Simulation summary

| formula | space group | theory | remark | maximum zone-center phonon frequency (no LO-TO splitting) [cm⁻¹] |
|---|---|---|---|---|
| CuMg4O5 (copper magnesium oxide) | I4/mmm | DFT-r2SCAN | has imaginary modes; without LO-TO splitting | 641 |